DFT results

We ran r²SCAN-D4//ωB97X-D3(BJ) on the Sn(CH3)3Cl···Al(CH3)2Cl product complex formed by gas-phase ligand exchange between Sn(CH3)2Cl2 and Al(CH3)3 (calculated as a singlet) (remark: not checked against measurements) and found that its H(298 K) − ΣH(free reactants, 298 K) is -127.0 kJ mol⁻¹.
When the gas-phase protolysis Ni(CH2CHCH2)Cp + HBr → Ni(CH2CHCH2)Br + CpH is calculated with ωB97X-D3(BJ), the Δ‡S at 298 K and 1 bar (singlet PES, referenced to separated reactants) is -149.9 J/(mol K) and the ΔZPE‡ (singlet, relative to separated reactants) is 1.7 kJ mol⁻¹.